Simulation summary

A Si atom (in C3H10NOSi; bonded to O, N and C, and to O of the surface) of the adsorbed product of the step O-SiMe2(NMe2)* + H2O → O-SiMe(NMe2)(OH)* + CH4 (earlier: SiMe2(NMe2)2 binds at O-H and loses NMe2 as HNMe2) on α-cristobalite SiO2(101) with 4.9 Q³ silanols/nm² (areal coverage of 0.61 per square nanometer) was studied in r2SCAN ΔSCF on r2SCAN+rVV10 geometries (remark: not checked against measurements; the product may have lower forms), where its ΔBE(Si 2p3/2) relative to Si bound to 2 N and 2 C in BDMADMS vapor equals 1.54 eV, its initial-state part of the Si 2p3/2 shift (relative to Si bonded to 2 N and 2 C in gaseous SiMe2(NMe2)2) equals 1.78 eV and its final-state (screening) part of the Si 2p3/2 shift (relative to Si bonded to 2 N and 2 C in gaseous SiMe2(NMe2)2) equals -0.24 eV.